Calculated properties

Nb2Ru3Al [P4/mmm, no. 123] by HSE06 hybrid DFT -> N(E) within ~0.4 eV of EF 0.514 states/eV per atom
Y2Ir3AuSi4 [C222, no. 21], neutral Si vacancy (site 2 of 3), supercell of 40 atoms by DFT (PBEsol) -> N(E) within ~0.4 eV of EF 0.565 states/eV per atom
Y12In3Al [P4/mmm, no. 123], substitutional Tl on the In site (site 2 of 2), on 1 of 6 sublattice sites by r²SCAN+rVV10 -> N(E) within ~0.4 eV of EF 1.163 states/eV per atom
Y2PdAg [P4/mmm] by HSE06 hybrid DFT -> N(E) within ~0.4 eV of EF 0.576 states/eV per atom
SrIn8 [I4/mmm, no. 139], neutral In vacancy (next to 11 In and 1 Sr), supercell of 27 atoms by r2SCAN meta-GGA -> N(E) within ~0.4 eV of EF 0.441 states/eV per atom
Co5Pt7 [Cm, no. 8] by DFT (PBEsol) -> N(E) within ~0.4 eV of EF 1.109 states/eV per atom, DOS spin polarization near EF -40.34 %, largest local magnetic moment (spin contribution) 1.884 μ_B
HfTaNbC3 [P4mm, no. 99], neutral Hf vacancy (site 1 of 2), supercell of 48 atoms by HSE06 hybrid DFT -> N(E) within ~0.4 eV of EF 0.214 states/eV per atom
VPd4Ni3Ge4 [P-4m2] by DFT (PBEsol) -> N(E) within ~0.4 eV of EF 0.524 states/eV per atom, DOS spin polarization near EF -6.57 %, largest local magnetic moment (spin contribution) 1.138 μ_B